Simulation summary

Crystal  Symmetry  Case  Method  Remark  Result
a-Si:H with 10 at.% H (H12Si108 model)  -  one Kr atom, at one cell's bottleneck, in a ring of 8 Si atoms, centred 2.17 Å from the nearest atom of the undisturbed glass, closest contact Kr to Si 2.82 Å  rev-vdW-DF2 on r2SCAN+rVV10 geometries  not checked against measurements; a learned potential made the glass; bonds of the glass change; a lower path may be missing  E_TS − E_gas for permeation (TS: highest point of the easiest path through the glass, gas: free-gas reference state) 5.13 eV; diffusion activation energy E_D (maximum along the most favourable pathway through the glass, measured from the most stable site) 5.26 eV
amorphous In-Ga-Zn-O (In:Ga:Zn = 2:1:1)  -  Ga atom (neighbours O at 1.81, 1.83, 1.83 and 1.86 Å; nearest metal Zn at 2.75 Å), defect-free, quenched sample 8  r2SCAN ΔSCF  not checked against measurements; a learned potential made the glass  Ga 2p core-level binding energy shift relative to the Ga average in the defect-free film -0.45 eV
OH-terminated α-Al2O3(0001) with 15.3 bridging OH nm⁻²  -  band of the symmetric Si-C stretch of CH3 bonded to Si (one mode per cell) at the reacting site after the step O-H* + SiMe3Cl → O-SiMe3* + HCl, 1.4 nm² cell  r2SCAN+rVV10  such values missed their lab check in r2SCAN+rVV10; the product may have lower forms; less sure, as it couples to atoms that were held  vibrational frequency in the harmonic approximation 643 1/cm
reaction [CuI(H2O)4]⁺ + I⁻ ⇌ [CuI2(H2O)3] + H2O in aqueous solution  -  -  LC-ωPBE-D3(BJ)/SMD//B3LYP-D4 with no outer waters  the same calculation in ωB97M-V/SMD missed its lab check; the method's mean absolute error on like measurements is 10.4 log units  log10 of the stability constant at 25 °C 6.8
carborundum  F-43m  in uniaxial strain normal to (100), lateral lattice held  RPBE  -  true tensile stress at 18% strain 57.7 GPa; true tensile stress at 21% strain 64.8 GPa; true tensile stress at 24% strain 71.1 GPa; true tensile stress at 27% strain 76.5 GPa; true tensile stress at 30% strain 80.9 GPa
2H-tungsten(IV) selenide  -  substitutional N impurity at the Se site adjacent to a Se vacancy, 2H polytype, at the measured lattice, charge +1, C3v symmetry, local vibrational mode: the 2nd highest of 2  DFT (r2SCAN)  -  KE(defect N)/KE(mode) 0.81; fraction of the mode's kinetic energy on a W atom 1.94 Å from the defect's N atom 0.06; greater of the fractional contributions to the mode kinetic energy from the 2 W neighbours 1.95 Å away from the N of the defect 0.06; kinetic energy fraction of the mode localized on the smaller contributor of the 2 W neighbors at 1.95 Å from the defect N 0.06; angle between the c axis and the displacement of the defect N atom 0 deg
H2F3⁻-induced splitting of Si(OSiH3)3-OSiH3 (SiO2 model cluster) at its Si–O bond under aqueous conditions  -  3 further explicit waters, etchant at 1 mol/L, associative path  LC-ωPBE-D3(BJ)/SMD//B3LYP-D4  this method missed its lab check  Gibbs energy change ΔG for forming the prereaction complex from the separated reactants at 25 °C 41.7 kJ mol⁻¹; G(TS1) − G(separated reactants) for Si–F formation at 25 °C 62.0 kJ mol⁻¹; relative Gibbs energy of intermediate 1 (adduct, 25 °C, separated reactants = 0) 44.7 kJ mol⁻¹; Gibbs free energy change from the isolated reactants to the second transition state (hydrogen transfer) at 25 °C 56.7 kJ mol⁻¹; relative free energy at 25 °C of the adduct formed as the second intermediate, with the sum of the isolated reactants set to zero 53.0 kJ mol⁻¹; free energy of the third transition state (Si-O bond breaking) with respect to the isolated reactants at 25 °C 60.2 kJ mol⁻¹
aminated monoclinic HfO2(001), with 3.8 bridging NH2 and 3.8 bridging OH per nm²  -  Si atom (bonded to 4 F, and to O of the surface) of intact adsorbed SiF4, coverage 0.95 per nm²  PBEsol ΔSCF on r2SCAN+rVV10 geometries  not checked against measurements; the surface is metastable, as it has a lower form  E_B(Si 2p3/2) − E_B(Si 2p3/2 of Si bonded to 4 F in gas-phase SiF4) -3.82 eV
extra O atom at an interstitial site near the amorphous HfO2/amorphous Al2O3 interface  -  5.8 Å into the amorphous HfO2 from interface 1, bonded to 3 Hf + 1 O at charge +2, bonded to 4 Hf at charge -2  TASK  one site in one model; includes a wider rearrangement of the stack; the defect moves or rebonds away from this site; not converged with the cell's size; its depth differs with its charge; the same calculation in HSE06 missed its lab check  effective Hubbard correlation energy U of the defect at charge 0 0.46 eV; effective Hubbard correlation energy U of the defect at charge -1 -0.31 eV
wurtzite gallium mononitride  -  substitutional Ca impurity at the Ga site adjacent to a substitutional P impurity at the N site, in its lowest form at each charge  hybrid DFT (HSE06)  not checked against measurements  E_f(strained) − E_f(unstrained) for q = +1 at E_F = E_VBM, hydrostatic ΔV/V_0 = -1.5% 450 meV; E_f(strained) − E_f(unstrained) for q = +1 at E_F = E_VBM, hydrostatic ΔV/V_0 = +1.5% -449 meV; E_form(ε_biax = -2%) − E_form(ε_biax = 0), (001) plane, q = +1, E_F = E_V 828 meV; E_form(ε_biax = +2%) − E_form(ε_biax = 0), (001) plane, q = +1, E_F = E_V -791 meV; ΔE_form (-1% strain, uniaxial stress ∥ [100], q = +1, E_F at VBM, most stable orientation) 62 meV; ΔE_form (+1% strain, uniaxial stress ∥ [100], q = +1, E_F at VBM, most stable orientation) -214 meV
the reaction Ti(N(CH3)2)3(Cp)* → Ti(cyclo[CCHCHCHCH])(N(CH3)2)3* + H* on Si-terminated C54-TiSi2(111) precovered with 17.6 Ti per nm²  -  1.82 nm² cell  r2SCAN+rVV10//rev-vdW-DF2  the same calculation in rev-vdW-DF2 missed its lab check on clean surfaces' barriers; the program warned about an electronic state; an adsorbed state may be short-lived  transition-state energy relative to the adsorbed reactant 0.10 eV
diamond cubic elemental silicon  Fd-3m  substitutional Au atom adjacent to Na in an interstitial position, charge +1, spin 1/2, about Cs symmetry, nucleus: Si with 4 Si at 2.35 to 2.47 Å and 1 Na at 2.77 Å, 4.46 Å from the atom with the most spin, mean of 2 alike  DD-PBE0 on HSE06 geometries  the ground state is unsure; the isotropic part lacks core polarization  isotropic part of the ²⁹Si hyperfine tensor -8.21 MHz; silicon-29 dipolar hyperfine coupling constant (A∥ − A_iso)/2 -2.41 MHz
luzonite Ga3AlAs4  P-43m  Sb on Al's site, an ordered alloy  hybrid DFT (HSE06)  -  highest stable charge q 2 e; minimum stable charge q_min 0.00 e
bare Ru(0001) slab  -  C atom (bonded to 2 H, O and C; one of 4 alike) of intact adsorbed Hf(OEt)4, coverage 0.63 per nm²  RPBE ΔSCF on r2SCAN+rVV10 geometries  its lab check passed, but had no case like this  C 1s core-level binding energy relative to E_F (calibrated against one experimental peak) 285.79 eV
amorphous Ta2O5 surface with an OH density of 4.7 nm⁻²  -  reaction O-AlEt2* + H2O → O-AlEt(OH)* + C2H6 (co-reactant's ligand exchange; following O-H* + AlEt3 → O-AlEt2* + C2H6; the grafted Al is bonded to one O and one OH of the surface), 1.27 nm² cell  RPBE//r2SCAN+rVV10  not checked against measurements; one patch of a glass that a learned potential made  precursor-state adsorption energy before reaction (negative = bound) -0.23 eV; net reaction energy including product desorption, from separated reactants to separated products -1.64 eV; E_rxn with the gaseous product still adsorbed, relative to the separated reactants -1.38 eV; desorption energy of the gaseous product -0.26 eV
hydroxylated rutile SnO2(110), 4.7 OH_t and 4.7 OH_b per nm²  -  surface O atom (bonded to H and Sn, and to In of the adsorbate; donating an H bond to O; 0.1 Å above the adsorbate-free surface's top heavy atom) beside the adsorbed product of the step O-InMe2* + H2O → O-InMe(OH)* + CH4 (earlier: InMe3 binds at O-H and loses Me as CH4), coverage 0.78 per nm²  r2SCAN ΔSCF on r2SCAN+rVV10 geometries  its lab check passed, but had no case like this; the product may have lower forms  O 1s core ionization energy (relative to the vacuum level of the surface with no adsorbate, calibrated using one experimental peak) 537.41 eV; O 1s binding energy shift relative to the substrate peak 1.40 eV; initial-state term of ΔE_B(O 1s) relative to the substrate line 0.47 eV; final-state term of ΔE_B(O 1s) relative to the substrate peak 0.93 eV